According to DFT-PBE, tantalum tungsten nickel silicide (Ta<sub>3</sub>W<sub>2</sub>NiSi<sub>3</sub>) [#38] has an E<sub>form</sub> of -0.5 eV per atom.

At the DFT-r2SCAN level, simmonsite (AlF<sub>6</sub>LiNa<sub>2</sub>) shows an E<sub>form</sub> of -3.4 eV per atom.

At the DFT-r2SCAN level, GeHfS [#129] shows an E<sub>form</sub> of -1.2 eV per atom.

At the DFT-r2SCAN level, BaRh<sub>4</sub>Sn<sub>6</sub> intermetallic [#187] shows an E<sub>form</sub> of -0.5 eV per atom.

At the DFT-r2SCAN level, Cd<sub>4</sub>Tl<sub>3</sub> intermetallic [#166] shows an E<sub>form</sub> of 0.0 eV per atom.

At the DFT-PBE level, tetragonal LiO<sub>2</sub>Y shows an E<sub>form</sub> of -2.9 eV per atom.

According to DFT-r2SCAN, Ni<sub>2</sub>RuAl<sub>2</sub> intermetallic [#139] has an E<sub>form</sub> of -0.5 eV per atom.

At the r2SCAN+rVV10 level, tetragonal Cd1 Ce1 O8 P2 [I$\bar{4}$m2, #119] shows an E<sub>form</sub> of -2.7 eV per atom.

According to DFT-r2SCAN, Cs<sub>3</sub>Ga<sub>8</sub>Pb intermetallic [#119] has an E<sub>form</sub> of -0.2 eV per atom.

According to DFT-r2SCAN, ZrPt2Zn [Fm-3m] has an E<sub>form</sub> of -0.9 eV per atom.

According to DFT-r2SCAN, strontium magnesium silver phosphide (Sr<sub>2</sub>Mg<sub>2</sub>AgP<sub>3</sub>) [#194] has an E<sub>form</sub> of -1.1 eV per atom.

At the r2SCAN+rVV10 level, manganese tin telluride (Mn<sub>3</sub>SnTe<sub>4</sub>) [#166] shows an E<sub>form</sub> of -0.5 eV per atom.